Calculated properties

| Formula | Space group | Case | Method | Remark | Result | expt. |
|---|---|---|---|---|---|---|
| RuO$_2$(110) [P4$_2$/mnm] grown on AlN(10-10) [P6$_3$mc] | - | - | r²SCAN+rVV10 | - | shortest nearest-neighbor distance across the interface 1.50 Å; interfacial dipole 0.533 eV | - |
| W(100) [Im-3m] grown on GaN(10-10) [P6$_3$mc] | - | - | r²SCAN+rVV10 | - | shortest nearest-neighbor distance across the interface 2.02 Å; interfacial dipole -0.265 eV | - |
| MgPdP | F-43m | - | r2SCAN meta-GGA | - | compression modulus 102 GPa | - |
| NdCd(111) [Pm-3m] on a GaN(10-10) [P6$_3$mc] substrate, fit 2 | - | - | r²SCAN+rVV10 with HSE06 band edges | this method failed a lab check: a barrier's change between two metals on one substrate; 4f levels left out | Φ$_{Bn}$ 0.957 eV; Φ$_{Bp}$ 2.24 eV | - |
| SnS$_2$(0001) [P-3m1] grown on BaSb$_2$O$_6$(11-20) [P-31m] | - | - | r²SCAN+rVV10 | - | work of separation (WoS) 0.265 J/m2; shortest nearest-neighbor distance across the interface 2.93 Å; interfacial dipole -0.151 eV | - |
| Cu(111) [Fm-3m] grown on YOF(0001) [R-3m] | - | - | r²SCAN+rVV10 | this method failed a lab check: work of separation | work of separation (WoS) 0.470 J/m2 | - |
| cinnabar mercury telluride | - | - | r²SCAN+rVV10 | - | density ρ 8.84 g/cm3; ΔE vs. competing phases 9 meV per atom; E$_{coh}$ per atom 1.78 eV atom⁻¹ | HgTe (F-43m): cohesive energy = 1.53 eV per atom (heats of formation); HgTe (coloradoite, F-43m): density = 8.0855 g/cm³ (X-ray) |
| RbO(001) [Immm] grown on MgSc$_2$S$_4$(110) [Fd-3m] | - | - | r²SCAN+rVV10 | - | work of separation (WoS) 1.02 J/m2; shortest nearest-neighbor distance across the interface 1.96 Å; interfacial dipole -2.92 eV | - |
| I4/mmm RbAgO(110) on P63/mmc BN(0001) | - | - | r²SCAN+rVV10 | - | work of separation (WoS) 0.311 J/m2; shortest nearest-neighbor distance across the interface 3.23 Å; interfacial dipole -0.0961 eV | - |
| Ta$_8$CoSi$_3$ | P4/mcc, tetragonal | - | r2SCAN meta-GGA | - | density ρ 13.86 g/cm3; ΔE vs. competing phases 21 meV per atom; E$_{coh}$ per atom 7.38 eV atom⁻¹; Fermi-level density of states 0.50 per eV per atom | - |
| RbBr(100) [Fm-3m] grown on Sr$_4$P$_2$O(001) [I4/mmm] | - | - | r²SCAN+rVV10 | - | work of separation (WoS) 0.645 J/m2; shortest nearest-neighbor distance across the interface 3.10 Å; interfacial dipole -0.619 eV | - |
| Pm-3m HoHg(110) on Fm-3m MgO(100), fit 2 | - | - | r²SCAN+rVV10 | - | shortest nearest-neighbor distance across the interface 2.31 Å | - |
| AgBiP$_2$S$_6$ in bilayer form | - | - | r²SCAN+rVV10 | - | normal traction–separation stiffness 58.8 GPa/nm; shear stiffness K$_s$ 17.5 GPa/nm; gap between the layers' outermost nuclei 1.68 Å | - |
| Hf$_2$Ti$_2$C$_3$N | R3m, rhombohedral | - | r2SCAN meta-GGA | - | enthalpy of formation -1.3 eV atom⁻¹ | - |
| Sr2CdSiF2 | P63/mmc | - | r2SCAN meta-GGA | - | shear modulus of elasticity 34 GPa; elastic modulus (E) 85 GPa | - |
| Fm-3m KF(100) on I4/mmm Na2HgO2(001) | - | - | r²SCAN+rVV10 with HSE06 band edges | - | band offset VBM(KF) − VBM(Na$_2$HgO$_2$) -3.63 eV; band offset CBM(KF) − CBM(Na$_2$HgO$_2$) 1.97 eV | - |
| Al$_2$O$_3$(0001) [R-3c] grown on WS$_2$(0001) [P6$_3$/mmc], fit 2 | - | - | r²SCAN+rVV10 | - | work of separation (WoS) 0.461 J/m2; shortest nearest-neighbor distance across the interface 2.71 Å; interfacial dipole 0.380 eV | - |
| ZnSe(110) [F-43m] grown on HfO$_2$(110) [Pca2$_1$] | - | - | r²SCAN+rVV10 | - | work of separation (WoS) 0.853 J/m2; shortest nearest-neighbor distance across the interface 1.90 Å; interfacial dipole 1.33 eV | - |
| Zn$_{0.3125}$Cd$_{0.6875}$Te/Zn$_{0.25}$Mg$_{0.75}$Te, (001) orientation, at the in-plane lattice constant of Zn$_{0.375}$Cd$_{0.625}$Te | - | - | HSE06 + spin-orbit coupling | - | band offset CBM(Zn$_{0.25}$Mg$_{0.75}$Te) − CBM(Zn$_{0.3125}$Cd$_{0.6875}$Te) 0.631 eV; band offset VBM(Zn$_{0.3125}$Cd$_{0.6875}$Te) − VBM(Zn$_{0.25}$Mg$_{0.75}$Te) 0.584 eV; computed band gap E$_g$ of Zn$_{0.3125}$Cd$_{0.6875}$Te 1.40 eV; computed band gap E$_g$ of Zn$_{0.25}$Mg$_{0.75}$Te 2.62 eV | - |
| KCl(100) [Fm-3m] grown on CdSe(10-10) [P6$_3$mc] | - | - | r²SCAN+rVV10 | - | work of separation (WoS) 0.254 J/m2; shortest nearest-neighbor distance across the interface 2.68 Å; interfacial dipole -1.23 eV | - |
| W(111) [Im-3m] on a Rb$_2$Te(111) [Fm-3m] substrate | - | - | r²SCAN+rVV10 with HSE06 band edges | this method failed a lab check: a barrier's change between two metals on one substrate | Φ$_{Bn}$ -0.0311 eV; Φ$_{Bp}$ 2.55 eV | - |
| HfRuRh$_2$In$_2$ | P4mm, tetragonal | partner: GaN(10-10), face: (0 0 1) | r²SCAN with HSE06's edges | - | r2SCAN electron SBH in contact with GaN(10−10) using band edges from HSE06 1.44 eV; p-type Schottky barrier height on GaN(10−10) (r2SCAN with HSE06 band edges) 1.76 eV | - |
| I41/amd Sn(110) on P63mc AlN(0001)B, fit 3 | - | - | r²SCAN+rVV10 | - | shortest nearest-neighbor distance across the interface 2.20 Å | - |
| Ta$_4$N$_5$(001) [I4/m] grown on AlN(10-10) [P6$_3$mc] | - | - | r²SCAN+rVV10 | this method failed a lab check: work of separation | work of separation (WoS) 2.01 J/m2 | - |